DFT results

amorphous InGaZnO4, In atom (bonded to 6 O; 3.78 Å from the defect) at an O vacancy (charge 0; the missing O was bonded to 1 In, 1 Ga and 2 Zn; nearest metals Zn at 1.5 Å, Ga at 2.0 Å, Zn at 2.3 Å, In at 2.9 Å and Ga at 3.3 Å) / HSE06 on r²SCAN geometries (remark: such values missed their lab check, which had only other elements; a learned potential made the glass) / ¹¹⁵In quadrupolar coupling constant C_Q: 162 MHz